DFT results

a-SiO2 functionalized with OH at 4.1 groups/nm², Cl atom (in C3H7Cl2Si; bonded to Si; one of 2 alike) of the adsorbed product of the step O-H* + Si(nPr)Cl3 → O-Si(nPr)Cl2* + HCl, adsorbate coverage of 0.69 per nm² / PBEsol ΔSCF on r2SCAN+rVV10 geometries (remark: its lab check passed, but had no case like this; one small patch, and a learned potential made the glass; the surface is metastable, as it has a lower form; the product may have lower forms) / Cl 2p3/2 XPS peak position on a binding-energy scale zeroed at the adsorbate-free surface's vacuum level and calibrated with one measured line 205.72 eV